r²SCAN + T-matrix and Boltzmann transport run on wurtzite ZnO, substitutional N on the O site, charge +1, 2 unpaired electrons, no free-carrier scattering, 1e20 defects/cm³ (remark: this method missed its lab check on dopants that give free carriers; leaves out scattering by the defect's spin or reorientation; the longest shear waves are probably too slow; sensitive to a small gap between the defect's levels) finished: average phonon-defect scattering rate at 0.5 THz due to the mass difference only = 1.1e-05 ns⁻¹, average phonon-defect scattering rate at 1 THz due to the mass difference only = 0.00016 ns⁻¹